Simulation summary

crystal; symmetry; theory; volume-normalised absorption cross-section of a small spherical particle in water over 400–700 nm [μm²/μm³]; volume-normalised absorption cross-section of a small spherical particle in water over 700–1350 nm [μm²/μm³]
orthorhombic InCoTi; #63; r2SCAN; 9.2; 4.6
trigonal Sn2Zr3ScC2; #156; r2SCAN; 15; 6.1
tetragonal PtAsO4; #109; r2SCAN; 22; 13
monoclinic Al3Pt2MgCa2; #8; r2SCAN; 24; 5.6
tetragonal Al3Au4CuCa2; #115; r2SCAN; 26; 3.5
NbFe4Ir; F-43m; r2SCAN; 11; 3.7
trigonal GaPtPdLa; #164; r2SCAN; 21; 6.7
monoclinic Al3GaPt2Sc2; #8; r2SCAN; 17; 5.0